DFT results

LAK ΔSCF on r2SCAN geometries run on amorphous In2O3, O atom (of a hydroxyl; neighbours In at 2.17 Å (which has 6 O), In at 2.37 Å (6 O), In at 2.45 Å (5 O); H at 0.976 Å; 0.98 Å from the defect) at an O vacancy holding two H (charge +2; as one H on metal and a hydroxyl; the missing O was bonded to 4 In; nearest metals In at 2.0 Å, In at 2.3 Å, In at 2.4 Å, In at 3.0 Å and In at 3.7 Å) (remark: a learned potential made the glass; without the cell's charged background, about 0.2 eV higher per unit of positive charge) finished: core-level O 1s binding-energy shift (relative to its element's mean in the defect-free film) = 1.93 eV
PBEsol ΔSCF on r2SCAN geometries run on quartz (SiO2) in P3_221, #154, C-Al pair (C_Si–Al_Si), charge -1, atom: O with 1 C at 1.32 Å and 1 Al at 1.77 Å, 1.3 Å from the defect (remark: such values missed their lab check) finished: core-level O 1s binding-energy shift (relative to the perfect crystal) = -1.42 eV
HSE06 ΔSCF on r2SCAN geometries run on amorphous In-Ga oxide (In:Ga = 1:1), O atom (of a hydroxyl; neighbours In at 2.13 Å (which has 6 O), In at 2.16 Å (5 O), Ga at 2.28 Å (6 O); H at 0.985 Å; 0.99 Å from the defect) at interstitial H (charge +1; as a hydroxyl; nearest metals In at 2.6 Å, Ga at 2.8 Å, In at 2.8 Å, Ga at 3.0 Å and Ga at 3.0 Å) (remark: a learned potential made the glass; without the cell's charged background, about 0.2 eV higher per unit of positive charge) finished: core-level O 1s binding-energy shift (relative to its element's mean in the defect-free film) = 1.47 eV
r2SCAN ΔSCF run on m-ZrO2, H-Mg pair (H_i–Mg_Zr), charge -1, atom: O with 1 H at 0.99 Å, 2 Zr at 2.16 to 2.26 Å, 1 Mg at 2.24 Å and 1 O at 2.62 Å, 1.0 Å from the defect (remark: such values missed their lab check) finished: core-level O 1s binding-energy shift (relative to the same site in the perfect crystal) = 1.34 eV, core-level O 1s binding-energy shift (relative to the mean over O's sites in the perfect crystal) = 1.12 eV, initial-state part of the O 1s shift (relative to the same site in the perfect crystal) = 0.57 eV, final-state (screening) part of the O 1s shift (relative to the same site in the perfect crystal) = 0.77 eV